When substitutional N next to substitutional C (N_Si–C_Si) in c-Si (charge 0, spin 1/2, about C3v symmetry, nucleus: Si with 1 C at 1.90 Å and 3 Si at 2.38 to 2.41 Å, 1.9 Å from the atom with the most spin, mean of 3 alike) is calculated with PBEsol on HSE06 geometries (remark: sensitive to the k-mesh), the net spin on the atom (in its Voronoi cell) is 0.012 electrons.